titanium cobalt silicide (TiCoSi) (P-62m), Cd_Ti, 1 in every 9 substituted by DFT-LDA (remark: doubtful: the average over energy may be far from the value at the Fermi level itself, and can even change the other way) -> average DOS within approximately ±0.4 eV of the Fermi level 0.744 states/eV per atom
Pd-Cu-In compound Pd9CuIn2 (P4/mmm) by rVV10 -> average DOS within approximately ±0.4 eV of the Fermi level 0.845 states/eV per atom
SrBiAs (Cmcm), neutral As-on-Bi antisite, 30-atom cell by DFT-LDA (remark: doubtful: the cells may differ in a second way, such as a distortion that only some of them made, so their differences needn't come from the stated change) -> average DOS within approximately ±0.4 eV of the Fermi level 0.370 states/eV per atom
Y4SiSb2 (I-42d) by HSEsol -> average DOS within approximately ±0.4 eV of the Fermi level 0.692 states/eV per atom
alpha-diplatinum silicide, In_Pt, 1 in every 16 substituted by r2SCAN meta-GGA -> average DOS within approximately ±0.4 eV of the Fermi level 0.312 states/eV per atom
CHfNZr (I-4m2), B_C, 1 in every 8 substituted by mBEEF -> average DOS within approximately ±0.4 eV of the Fermi level 0.233 states/eV per atom
A15 niobium-germanium, Sc_Ge, 1 in every 8 substituted by r2SCAN meta-GGA -> average DOS within approximately ±0.4 eV of the Fermi level 0.950 states/eV per atom
Ni-Au compound NiAu3 (I4/mmm), Pd_Au (site 3 of 3), 3.33% Pd doping by r2SCAN meta-GGA (remark: doubtful) -> average DOS within approximately ±0.4 eV of the Fermi level 0.775 states/eV per atom
scandium zirconium sulfide (ScZrS) (P4/nmm), Mo_Sc, 1 in every 8 substituted by r²SCAN+SOC -> average DOS within approximately ±0.4 eV of the Fermi level 0.753 states/eV per atom
Zr-Ti-Sn compound Zr2TiSn (P4/mmm), neutral Ti_Sn, cell size N_atoms = 32 by r²SCAN+SOC -> average DOS within approximately ±0.4 eV of the Fermi level 1.135 states/eV per atom
platinum sesquisulfide (Pt2S3) (R-3m) by MS-PBEl -> average DOS within approximately ±0.4 eV of the Fermi level 0.237 states/eV per atom
Ag-Cu compound Ag3Cu4 (P1) by WC -> average DOS within approximately ±0.4 eV of the Fermi level 0.284 states/eV per atom